Computed values

At the r2SCAN on r2SCAN+rVV10 geometries level, a surface Ru atom (bonded to 2 H and 9 Ru; level with the adsorbate-free surface's top heavy atom) beside intact adsorbed Hf(NMe2)4 on Ru(0001) fully covered with fcc-site H (surface coverage 0.99 nm⁻²) (remark: partly dissociated, with a bond stretched by over 18%; a bond of the surface opens) shows an initial-state Bader charge of Ru (no core hole) of 0.08 e and a Bader charge on core-ionised Ru, counting the hole's positive charge of -0.22 e.